First-principles data

Cu2Si (space group R-3m, #166) | PBEsol | in-plane ρ_0 × λ (⊥ c) 8.777 10⁻¹⁶ Ω m² | ρ_0λ along c 10.83 10⁻¹⁶ Ω m² | Hill-averaged Poisson ratio 0.404 | longitudinal acoustic velocity (polycrystalline average) 5.190 km/s | speed of sound (shear waves, polycrystal) 2.086 km/s | Θ_D (elastic) 301.1 K
Sc3MgAg2 (space group P4/mmm) | PBEsol | in-plane ρ_0 × λ (⊥ c) 12.13 10⁻¹⁶ Ω m² | ρ_0λ along c 11.86 10⁻¹⁶ Ω m² | Hill-averaged Poisson ratio 0.314 | longitudinal acoustic velocity (polycrystalline average) 4.602 km/s | speed of sound (shear waves, polycrystal) 2.399 km/s | Θ_D (elastic) 292.3 K
Ag2RhCu (space group P4mm), on the lattice of Ir2RhCu | PBEsol | in-plane ρ_0 × λ (⊥ c) 7.100 10⁻¹⁶ Ω m² | ρ_0λ along c 15.31 10⁻¹⁶ Ω m²
Sc2Zn3Ge (space group R-3m) | PBEsol | in-plane ρ_0 × λ (⊥ c) 12.30 10⁻¹⁶ Ω m² | ρ_0λ along c 14.97 10⁻¹⁶ Ω m² | Hill-averaged Poisson ratio 0.253 | longitudinal acoustic velocity (polycrystalline average) 5.289 km/s | speed of sound (shear waves, polycrystal) 3.042 km/s | Θ_D (elastic) 396.5 K
Zr2InN (space group R-3m), on the lattice of Ti2InN | r2SCAN | in-plane ρ_0 × λ (⊥ c) 16.66 10⁻¹⁶ Ω m² | ρ_0λ along c 18.30 10⁻¹⁶ Ω m²
BaPtGaSn2 (space group I4mm, #107) | PBEsol | in-plane ρ_0 × λ (⊥ c) 26.42 10⁻¹⁶ Ω m² | ρ_0λ along c 19.49 10⁻¹⁶ Ω m² | Hill-averaged Poisson ratio 0.286 | longitudinal acoustic velocity (polycrystalline average) 3.671 km/s | speed of sound (shear waves, polycrystal) 2.009 km/s | Θ_D (elastic) 229.4 K
Au3Sb (space group I4/mmm, #139) | PBEsol | in-plane ρ_0 × λ (⊥ c) 11.20 10⁻¹⁶ Ω m² | ρ_0λ along c 11.88 10⁻¹⁶ Ω m²
IrPd (space group P4/mmm) | optB86b-vdW | in-plane ρ_0 × λ (⊥ c) 4.973 10⁻¹⁶ Ω m² | ρ_0λ along c 4.766 10⁻¹⁶ Ω m²
AlZr (space group P-3m1, #164) | PBEsol | in-plane ρ_0 × λ (⊥ c) 9.455 10⁻¹⁶ Ω m² | ρ_0λ along c 29.87 10⁻¹⁶ Ω m²
AlB2-type BaGa2 (space group P6/mmm) | r2SCAN | in-plane ρ_0 × λ (⊥ c) 19.98 10⁻¹⁶ Ω m² | ρ_0λ along c 71.60 10⁻¹⁶ Ω m²
CaZnSi2 (space group R-3m), on the lattice of CaZnGa2 | PBEsol | in-plane ρ_0 × λ (⊥ c) 8.939 10⁻¹⁶ Ω m² | ρ_0λ along c 30.03 10⁻¹⁶ Ω m²
CdAg (space group I41/amd, #141), lattice fixed to that of AuAg | r2SCAN | in-plane ρ_0 × λ (⊥ c) 8.576 10⁻¹⁶ Ω m² | ρ_0λ along c 8.194 10⁻¹⁶ Ω m²
Nb2RuN (space group P-6m2) | PBEsol | in-plane ρ_0 × λ (⊥ c) 6.217 10⁻¹⁶ Ω m² | ρ_0λ along c 13.00 10⁻¹⁶ Ω m²
TiIn (space group P4/mmm, #123), lattice fixed to that of TiAl | LDA | in-plane ρ_0 × λ (⊥ c) 9.200 10⁻¹⁶ Ω m² | ρ_0λ along c 14.74 10⁻¹⁶ Ω m²
PtAl3 (space group P-3m1, #164), lattice fixed to that of CuAl3 | PBEsol | in-plane ρ_0 × λ (⊥ c) 9.609 10⁻¹⁶ Ω m² | ρ_0λ along c 6.679 10⁻¹⁶ Ω m²
Ta2VRh (space group P4/mmm, #123) | r2SCAN | in-plane ρ_0 × λ (⊥ c) 8.079 10⁻¹⁶ Ω m² | ρ_0λ along c 14.57 10⁻¹⁶ Ω m²